DFT results

[r²SCAN] Ti2NiIr in Fmmm: number of 3d electrons per titanium atom in filled states = 2.9, DOS-weighted average of E − EF over occupied Ti 3d states = -2.57 eV, number of 3d electrons per nickel atom in filled states = 8.8, DOS-weighted average of E − EF over occupied Ni 3d states = -2.25 eV, number of 5d electrons per iridium atom in filled states = 7.9, DOS-weighted average of E − EF over occupied Ir 5d states = -4.01 eV
[r²SCAN] Ca2MgCu4Ge3 in P-4m2: ε2^inter(3 eV) = 9.8, ε2^inter(5 eV) = 6.2